Simulation summary

When Si on Hf's site in HfSi (Pnma) (lowest such form found) is calculated with r²SCAN, the relaxation volume (96-site supercell) is 1.2 Å³ and the Bader charge of the antisite Si atom is -0.16 e.
When substitutional Ti on the Hf site (TiHf) in hafnon (HfSiO₄) (most stable configuration of each charge state) is calculated with r²SCAN (remark: not checked against measurements), the relaxation volume (charge -2, Fermi level at the valence band top) is 6.2 Å³ and the relaxation volume (charge -2, Fermi level at the conduction band bottom) is -1.7 Å³.
We ran PBEsol on Mn at an interstitial site (Mnᵢ) in cubic diamond (C) (in the most stable geometry along its diffusion pathway) (remark: the same calculation in r2SCAN missed its lab check) and found that its relaxation volume (charge 0) is 15.7 Å³.
When antisite Sc on the Al sublattice (ScAl) in cubic Al₃Sc (Pm3̄m, #221) is calculated with r²SCAN, the relaxation volume (108-site supercell) is 11.7 Å³ and the Bader charge of the antisite Sc atom is 1.22 e.
We ran DD-r²SCAN on the N–H complex (N_{O}–Hᵢ) in rutile GeO₂ (P4₂/mnm, #136) (most stable configuration of each charge state) (remark: not checked against measurements) and found that its relaxation volume (charge 0) is 3.3 Å³, its slope of the formation energy with tensile biaxial strain in the (001) plane (charge 0) is -80 meV/%, its slope of the formation energy with tensile strain under uniaxial stress along [100] (charge 0, minimum over orientations) is -59 meV/% and its slope of the formation energy with tensile strain under uniaxial stress along [100] (charge 0, maximum over orientations) is 17 meV/%.
We ran r²SCAN on B on Si's site next to interstitial F in 4H-SiC (P63mc) (in its lowest form at each charge) (remark: not checked against measurements) and found that its relaxation volume (charge 0) is 4.1 Å³, its slope of the formation energy with tensile biaxial strain in the (001) plane (charge 0) is 154 meV/%, its slope of the formation energy with tensile strain under uniaxial stress along [100] (charge 0, minimum over orientations) is 52 meV/% and its slope of the formation energy with tensile strain under uniaxial stress along [100] (charge 0, maximum over orientations) is 74 meV/%.
We ran r²SCAN on Pt on Mg's site in MgO (Fm-3m) (in its lowest form at each charge) (remark: not checked against measurements) and found that its relaxation volume (charge +1, Fermi level at the valence band top) is 5.6 Å³ and its relaxation volume (charge +1, Fermi level at the conduction band bottom) is 15.4 Å³.
We ran HSE06 on substitutional Y on the Zr site (YZr) in monoclinic HfZrO₄ (Pc, #7) (ordered alloy, lowest-energy configuration for each charge state) (remark: not checked against measurements) and found that its relaxation volume (charge -1, Fermi level at the valence band top) is 6.6 Å³, its relaxation volume (charge -1, Fermi level at the conduction band bottom) is 4.8 Å³, its slope of the formation energy with tensile biaxial strain in the (001) plane (charge -1, Fermi level at the valence band top) is -111 meV/% and its slope of the formation energy with tensile strain under uniaxial stress along [100] (charge -1, Fermi level at the valence band top) is -6 meV/%.
We ran DD-r²SCAN on substitutional Y on the Hf site (YHf) in polar orthorhombic HfO₂ (Pca2₁, #29) (most stable configuration of each charge state) (remark: not checked against measurements) and found that its relaxation volume (charge -1, Fermi level at the valence band top) is 7.3 Å³, its relaxation volume (charge -1, Fermi level at the conduction band bottom) is 5.5 Å³, its slope of the formation energy with tensile biaxial strain in the (001) plane (charge -1, Fermi level at the valence band top) is -142 meV/% and its slope of the formation energy with tensile strain under uniaxial stress along [100] (charge -1, Fermi level at the valence band top) is -19 meV/%.
We ran DD-r²SCAN on an oxygen divacancy (VO–VO) in bixbyite In₂O₃ (Ia3̄, #206) (most stable configuration of each charge state) (remark: the pair may not be bound; not checked against measurements) and found that its relaxation volume (charge +4, Fermi level at the valence band top) is 9.8 Å³, its relaxation volume (charge +4, Fermi level at the conduction band bottom) is 32.6 Å³, its slope of the formation energy with tensile biaxial strain in the (001) plane (charge +4, Fermi level at the valence band top, minimum over orientations) is -119 meV/%, its slope of the formation energy with tensile biaxial strain in the (001) plane (charge +4, Fermi level at the valence band top, maximum over orientations) is -107 meV/%, its slope of the formation energy with tensile strain under uniaxial stress along [110] (charge +4, Fermi level at the valence band top, minimum over orientations) is -84 meV/% and its slope of the formation energy with tensile strain under uniaxial stress along [110] (charge +4, Fermi level at the valence band top, maximum over orientations) is 2 meV/%.
When substitutional Ge on the N site (GeN) in AlN (most stable configuration of each charge state) is calculated with HSE06 (remark: not checked against measurements), the relaxation volume (charge -1, Fermi level at the valence band top) is 20.1 Å³, the relaxation volume (charge -1, Fermi level at the conduction band bottom) is 13.1 Å³, the slope of the formation energy with tensile biaxial strain in the (001) plane (charge -1, Fermi level at the valence band top) is -512 meV/% and the slope of the formation energy with tensile strain under uniaxial stress along [100] (charge -1, Fermi level at the valence band top) is -182 meV/%.
We ran r²SCAN on the Ge–O complex (Ge_{Zr}–Oᵢ) in monoclinic ZrO₂ (most stable configuration of each charge state) (remark: not checked against measurements) and found that its relaxation volume (charge +1, Fermi level at the valence band top) is 0.3 Å³ and its relaxation volume (charge +1, Fermi level at the conduction band bottom) is 0.4 Å³.
We ran DD-r²SCAN on an oxygen divacancy (VO–VO) in low quartz (SiO₂) (most stable configuration of each charge state) (remark: not checked against measurements) and found that its relaxation volume (charge -1, Fermi level at the valence band top) is -11.1 Å³ and its relaxation volume (charge -1, Fermi level at the conduction band bottom) is -31.8 Å³.
We ran HSE06 on Sn on In's site in InGaZnO4 (P2/m) (with its cations ordered, in its lowest form at each charge) (remark: not checked against measurements) and found that its relaxation volume (charge +1, Fermi level at the valence band top) is 0.5 Å³, its relaxation volume (charge +1, Fermi level at the conduction band bottom) is 4.2 Å³, its slope of the formation energy with tensile biaxial strain in the (001) plane (charge +1, Fermi level at the valence band top) is 115 meV/% and its slope of the formation energy with tensile strain under uniaxial stress along [100] (charge +1, Fermi level at the valence band top) is 28 meV/%.
We ran HSE06 on substitutional Sb on the Ga site (SbGa) in GaN (most stable configuration of each charge state) (remark: not checked against measurements) and found that its relaxation volume (charge 0) is 11.3 Å³, its slope of the formation energy with tensile biaxial strain in the (001) plane (charge 0) is -127 meV/% and its slope of the formation energy with tensile strain under uniaxial stress along [100] (charge 0) is -43 meV/%.
We ran r²SCAN on Te at a substitutional site (TeNb) in cubic Nb (Im3̄m, #229) and found that its relaxation volume (216-site supercell) is 2.7 Å³, its distance from the defect atom to the nearest Nb atom is 2.93 Å and its Bader charge of the Te defect atom is -1.10 e.
We ran r²SCAN on H at an interstitial site (Hᵢ) in trigonal Nb₂N (P3̄1m, #162) (ground-state configuration, H adjacent to 6 Nb and 2 N) (remark: rough, from a coarse k-mesh) and found that its relaxation volume is 0.8 Å³.
When the Si–vacancy complex (SiLa–VLa) in A-type La₂O₃ (most stable configuration of each charge state) is calculated with HSE06 (remark: energies and stresses disagree on it; not checked against measurements), the relaxation volume (charge -2, Fermi level at the valence band top) is -1.5 Å³ and the relaxation volume (charge -2, Fermi level at the conduction band bottom) is -3.2 Å³.
When substitutional Si on the N site (SiN) in θ-TaN is calculated with r²SCAN (remark: a doubtful electronic state; not checked against measurements), the relaxation volume is 12.3 Å³, the slope of the formation energy with tensile biaxial strain in the (001) plane is -444 meV/% and the slope of the formation energy with tensile strain under uniaxial stress along [100] is -157 meV/%.
When As on In's site in zinc-blende InP (F-43m) (in its lowest form at each charge) is calculated with DD-r²SCAN, the relaxation volume (charge +1, Fermi level at the valence band top) is -2.8 Å³, the relaxation volume (charge +1, Fermi level at the conduction band bottom) is 11.3 Å³, the slope of the formation energy with tensile biaxial strain in the (001) plane (charge +1, Fermi level at the valence band top) is 11 meV/% and the slope of the formation energy with tensile strain under uniaxial stress along [110] (charge +1, Fermi level at the valence band top) is 6 meV/%.
We ran r²SCAN on C on Si's site next to interstitial Cr in diamond cubic Si (Fd-3m) (in its lowest form at each charge) and found that its relaxation volume (charge 0) is -8.7 Å³, its slope of the formation energy with tensile biaxial strain in the (001) plane (charge 0, minimum over orientations) is 63 meV/%, its slope of the formation energy with tensile biaxial strain in the (001) plane (charge 0, maximum over orientations) is 73 meV/%, its slope of the formation energy with tensile strain under uniaxial stress along [110] (charge 0, minimum over orientations) is -42 meV/% and its slope of the formation energy with tensile strain under uniaxial stress along [110] (charge 0, maximum over orientations) is 101 meV/%.
When a Si interstitial (Siᵢ) in tetragonal Ta₂Si (I4/mcm, #140) is calculated with r²SCAN (remark: a host atom left its site as it relaxed), the relaxation volume (192-site supercell) is 17.6 Å³, the distance from the defect atom to the nearest Ta atom is 2.24 Å and the Bader charge of the Si defect atom is -0.48 e.
When Ni at a substitutional site (NiPt) in Pt is calculated with PBEsol (remark: this method missed its lab check), the relaxation volume is -3.8 Å³, the slope of the formation energy with tensile biaxial strain in the (111) plane is 54 meV/% and the slope of the formation energy with tensile strain under uniaxial stress along [100] is 12 meV/%.
When C at an interstitial site (Cᵢ) in cubic Ir (Fm3̄m, #225) is calculated with r²SCAN, the relaxation volume (216-site supercell) is 8.8 Å³, the distance from the defect atom to the nearest Ir atom is 2.03 Å and the Bader charge of the C defect atom is -0.67 e.